{"compound": "silicon carbodiimide nitride", "space_group": "Aea2", "system": "Sr_C center", "method": "DD-RSH-CAM", "remark": "this charge state isn't settled", "nearest-neighbour Sr–N distance, charge state -1 [Å]": 2.34, "displacement of Sr from the lattice site in charge state -1 [Å]": 1.96, "nearest-neighbour Sr–N distance, charge state -2 [Å]": 2.18, "displacement of Sr from the lattice site in charge state -2 [Å]": 1.86}
{"compound": "InAl₇N₈ (indium aluminum nitride)", "space_group": "Cm", "system": "Sr_Al center, an ordered alloy, on the 2a site with 4 N neighbours at a mean 1.91 Å", "method": "DFT-r2SCAN", "remark": "this charge state isn't settled", "nearest-neighbour Sr–N distance, charge state +1 [Å]": 2.33, "displacement of Sr from the lattice site in charge state +1 [Å]": 0.09}
{"compound": "GaAl₇N₈ (gallium aluminum nitride)", "space_group": "Cm", "system": "Sr_Ga center, an ordered alloy", "method": "DFT-HSE06", "nearest-neighbour Sr–N distance, charge state +2 [Å]": 2.27, "displacement of Sr from the lattice site in charge state +2 [Å]": 0.14, "nearest-neighbour Sr–N distance, charge state +1 [Å]": 2.28, "displacement of Sr from the lattice site in charge state +1 [Å]": 0.16, "nearest-neighbour Sr–N distance, charge state 0 [Å]": 2.28, "displacement of Sr from the lattice site in charge state 0 [Å]": 0.16}